Calculated properties

r2SCAN+rVV10 gives KGdZnS3 in Cmcm an energy offset ΔE to the next same-spin valence band of 0.00 eV.
r2SCAN+rVV10 predicts that La4ZrP5 in I4 has a La 5d PDOS per atom integrated over occupied states of 2.0, a La 4f PDOS per atom integrated over occupied states of 0.2, a lanthanum 4f band centre (filled states only, Fermi level at zero) of -1.99 eV, a Zr 4d PDOS per atom integrated over occupied states of 2.7, a P 3p PDOS per atom integrated over occupied states of 3.9 and a phosphorus 3p band centre (filled states only, Fermi level at zero) of -2.51 eV.
r²SCAN gives VW2Mo in Immm a principal component of the electric field gradient at the molybdenum site of -2.50 ×10²¹ V/m², a ηQ(Mo) of 0.66, a magnitude of the Mo quadrupole coupling constant of 1.33 MHz and a max. NQR freq. (Mo) of 0.372 MHz.
r²SCAN gives Pd3Bi2P in Cmcm a mean Pd Bader volume of 18.9 Å3, a mean Bi Bader volume of 26.4 Å3 and a mean P Bader volume of 15.9 Å3.
r²SCAN predicts that Zr5RuSb3 in P63/mcm has a stiffness coefficient c11 of 187 GPa, a stiffness coefficient c12 of 108 GPa, a stiffness coefficient c13 of 66.3 GPa, a stiffness coefficient c33 of 210 GPa and a stiffness coefficient c44 of 28.3 GPa.
r²SCAN predicts that La4NiAl12 in Im-3m has a spectral position of the reflectivity minimum of 530 nm and a reflectance at the local minimum of the reflection spectrum of 59 %.
r²SCAN predicts that SrPt2SnSb in P21/m has a spectral reflectance R(λ) at 450 nm of 37 %, a spectral reflectance R(λ) at 550 nm of 56 %, a spectral reflectance R(λ) at 633 nm of 60 % and a spectral reflectance R(λ) at 650 nm of 60 %.
r²SCAN predicts that La5Ge6 in Cmmm (remark: metallic, and in good metals electrons carry most of the heat) has a Pugh ratio (K/G) of 1.86, a longitudinal speed of sound of 4.23 km s⁻¹, a transverse elastic wave velocity vt of 2.36 km s⁻¹, a mean sound speed of 2.63 km s⁻¹, a T_Debye of 264 K and a minimum phonon thermal conductivity of 0.57 W m-1 K-1.
r²SCAN gives Ta7Nb2Pd in P-1 a N(EF) with SOC of 0.96 per eV per atom.
r²SCAN gives CaAg6Zn6 in Immm an imaginary part of the interband dielectric function at 0.5 eV of 97, an imaginary part of the interband dielectric function at 0.75 eV of 76, an imaginary part of the interband dielectric function at 1 eV of 51, an imaginary part of the interband dielectric function at 1.25 eV of 40, an imaginary part of the interband dielectric function at 1.5 eV of 27 and an imaginary part of the interband dielectric function at 2 eV of 12.
r²SCAN gives Y4Ni2InSi4 in C2/m a stiffness coefficient c11 of 185 GPa, a stiffness coefficient c12 of 72.2 GPa, a stiffness coefficient c13 of 36.6 GPa, a stiffness coefficient c22 of 189 GPa, a stiffness coefficient c23 of 61.8 GPa and a stiffness coefficient c33 of 195 GPa.
r²SCAN gives Ca2MnIr3Ge4 in P-4m2 a stiffness coefficient c11 of 148 GPa, a stiffness coefficient c12 of 99.5 GPa, a stiffness coefficient c13 of 112 GPa, a stiffness coefficient c33 of 185 GPa, a stiffness coefficient c44 of 48.0 GPa and a stiffness coefficient c66 of 37.4 GPa.